Simulation summary

With HSE06 hybrid DFT, we obtain for TlRhO2 [P21/m] a theoretical single-layer band gap of 1.69 eV.